Within r2SCAN meta-GGA, a dangling bond on an N atom bonded to two Si, near the Si3N4–Si(001) interface (0.1 Å into the Si from interface 2, total charge 0, reaction: N• + H2 → N-H + H) (remark: one path at one site in one model; the released atom ends up bonded, not free; not checked against measurements) is found to have a forward activation energy of 0.03 eV.

Within r2SCAN meta-GGA, an In atom (bonded to 5 O; 2.83 Å from the defect) at interstitial H (charge +1; as a hydroxyl; nearest metals Zn at 2.3 Å, In at 2.6 Å, In at 2.7 Å, In at 2.8 Å and In at 2.9 Å) in a-In–Ga–Zn–O with cation ratio In:Ga:Zn = 5:1:3 (remark: not checked against measurements; a learned potential made the glass; without the cell's charged background, about 0.2 eV higher per unit of positive charge; with the core hole its sign may differ) is found to have an In 1s BE shift (initial state only) vs. mean In BE of the defect-free film of -0.29 eV and an In 1s binding energy shift in the initial-state approximation, relative to the same atom without the defect of -0.02 eV.

The reaction Hf(NEtMe)4 → Hf(NEtMe)3* + NEtMe* (Hf(NEtMe)4 = tetrakis(ethylmethylamido)hafnium) at a full inhibitor layer of ethanol (bound by EtOH → C2H5O* + ½ H2; 4.7 per nm²), less one molecule per cell, on pristine Cu(111) (1.48 nm² supercell) was studied in r2SCAN+rVV10 (remark: not checked against measurements; from a constrained structure, not a true saddle; the inhibitors move aside, over an unknown barrier), where its transition-state energy relative to the separated reactants equals -0.29 eV, its activation barrier from the adsorbed state equals 0.67 eV and its inhibitor-induced shift in transition-state energy (inhibited minus uninhibited surface, each at its best site) equals 1.22 eV.

the insertion reaction HfI4 + SiH2 → Hf(SiH2I)I3 in the gas phase was studied in ωB97X-D3(BJ) (remark: the bond is only partly broken in the product), where its ΔSr(T = 298 K, P = 1 bar) equals -140.5 J/(mol K) and its ZPE correction to ΔH_rxn equals 14.0 kJ/mol.

Within r2SCAN + Boltzmann transport, L12 Al3Lu(111) with a flat, clean surface (in-plane cell area 120 Å²) (remark: this method missed its lab check on pure metals) is found to have a surface diffuseness 1 − p (0 = fully specular) of 0.641, a resistivity size-effect coefficient per surface, Δρ × t, thick-film limit of 14.07 μΩ cm nm, a surface diffuseness 1 − p of the unrelaxed structure (0 = fully specular) of 0.663 and a resistivity increase due to surface scattering times film thickness, per surface, for thick films with specularity set to zero of 21.96 μΩ cm nm.

A Si atom (in C4H12NSi; bonded to 2 H and N, and to N of the surface) of the adsorbed product of the step N-H* + SiH2(NEt2)2 → N-SiH2(NEt2)* + HNEt2 on β-Si3N4(0001) with 6.0 NH2 and 6.0 NH per nm² (coverage 0.67 per nm²) was studied in r2SCAN ΔSCF on r2SCAN+rVV10 geometries (remark: its lab check passed, but had no case like this; the product may have lower forms), where its Si 2p3/2 core ionization energy (relative to the vacuum level of the surface with no adsorbate, calibrated using one experimental peak) equals 105.02 eV, its Si 2p3/2 BE shift from the substrate signal equals 0.35 eV, its initial-state contribution to the substrate-referenced silicon 2p3/2 binding-energy shift equals -0.08 eV and its final-state term of ΔEB(Si 2p3/2) relative to the substrate peak equals 0.43 eV.

The reaction Si2H6 → SiH2(SiH3)* + H* on amorphous Al2O3 with 7.2 OH per nm² (1.11 nm² cell) was studied in ωB97M-V//r2SCAN+rVV10 (remark: r2SCAN+rVV10 missed its lab check on barriers; a lower path may exist; one patch of a glass that a learned potential made; the saddle may be that of another motion; the slab has a lower form), where its transition-state energy relative to the separated reactants equals 0.85 eV.

Within RPBE//rev-vdW-DF2, dissociation of adsorbed CH2CHC into adsorbed CHCHC and an adsorbed H atom on Si-terminated IrSi(011) (axes b < a < c) is found to have an ETS − EIS, with the adsorbed reactant as initial state of 0.96 eV.